We ran PET-OMat-S (machine-learned potential) on Mo2Ni [I4/mcm] (remark: without LO-TO splitting) and found that its top zone-centre optical mode is 330 1/cm.
We ran WC on Pd2PtAu [No. 123] (in the unit cell of Pd2CoAu) and found that its DOS within ~0.2 eV of EF is 1.419 states/eV per atom and its ⟨vF⟩ is 3.030 10⁵ m/s.
When Sr2Cu [No. 58] (in the unit cell of Sr2Au) is calculated with r2SCAN+D3(BJ), the DOS within ~0.2 eV of EF is 0.664 states/eV per atom.
When Mg2YPt2 [No. 139] is calculated with r2SCAN, the lowest zone-centre optic mode frequency (negative when imaginary) is 82.45 1/cm.
We ran r2SCAN+D3(BJ)-ATM on BaCu2TiO3Se [No. 1] and found that its lowest zone-centre optic mode frequency (negative when imaginary) is 83.87 1/cm, its mean high-frequency relative permittivity is 5.813 and its zero-frequency electronic refractive index (directional average) is 2.411.
When Ba2Sr2Cd4Si3Ge [No. 107] is calculated with r2SCAN (remark: without LO-TO splitting), the top zone-centre optical mode is 234 1/cm.
We ran PBEsol on HfCu4Pt [No. 216] and found that its heat of formation is -0.41 eV atom⁻¹.
When NbW4 [No. 87] is calculated with HISS, the lowest zone-centre optic mode frequency (negative when imaginary) is 153.8 1/cm.
We ran HSE06 on SrTiPt2Ga [No. 119] (-1% equibiaxial strain in (001)) and found that its lowest zone-centre optic mode frequency (negative when imaginary) is 93.21 1/cm.
When YInTe2 [No. 38] is calculated with r2SCAN (remark: doubtful: the gap is so narrow that the bands may be crossed or inverted), the calculated electronic band gap is 0.13 eV.
We ran PBEsol on NaI2 [No. 12] and found that its lowest zone-centre optic mode frequency (negative when imaginary) is 24.22 1/cm, its mean high-frequency relative permittivity is 5.161 and its zero-frequency electronic refractive index (directional average) is 2.272.
We ran LAK on Ba7SrO8 [P-6m2] (remark: doubtful: it includes the strain energy of another functional's geometry) and found that its heat of formation is -2.78 eV atom⁻¹.
We ran OFR2 on ZnInGe3 [No. 8] and found that its atomic volume is 20.3 Å³/atom.
We ran HSE06 on FrRbAg2Te2 [P-3m1] (at 1.5 GPa) and found that its dilatation ΔV/V is -5.983 %.
We ran rSCAN on MgVN2 [No. 166] and found that its DOS within ~0.2 eV of EF is 0.603 states/eV per atom and its ⟨vF⟩ is 2.904 10⁵ m/s.
Experiment gives AgGaTe2 (I-42d) a formation enthalpy of -140.2 kJ/mol. We ran PBEsol on AgGaTe2 [I-42d] and found that its heat of formation is -0.23 eV atom⁻¹.
When NiCo2Si3 [No. 123] is calculated with PBEsol, the DOS within ~0.2 eV of EF is 0.686 states/eV per atom.
We ran PET-OMat-S (machine-learned potential) on Ga5PAs3Sb [R3m] (+1.5% uniaxial strain along [11-20]) and found that its lowest zone-centre optic mode frequency (negative when imaginary) is 38.47 1/cm.
We ran PBEsol on Ti6Al2InN3 [C2/m] and found that its B0 is 158 GPa.
When In2Ga3BSb6 [No. 25] is calculated with optB88-vdW, the DOS within ~0.4 eV of EF is 0.104 states/eV per atom.
When TiCuAu [I4mm] is calculated with PBEsol, the calculated electronic band gap is 0.00 eV.
We ran PBEsol on AgAu [P4/nmm] and found that its e-ph resistivity at room temperature (I ∥ ab) is 2.230 μΩ cm, its phonon-limited resistivity along the c axis at room temperature is 2.737 μΩ cm, its electron-phonon coupling strength λ is 0.157 and its electron MFP at room temperature is 37.91 nm.
When TaV2W2Mo [No. 38] is calculated with LDA (remark: doubtful: it includes the strain energy of another functional's geometry), the heat of formation is -0.05 eV atom⁻¹.
When Cd2Be4S3Se3 [P3m1] is calculated with HSE06, the heat of formation is -0.86 eV atom⁻¹.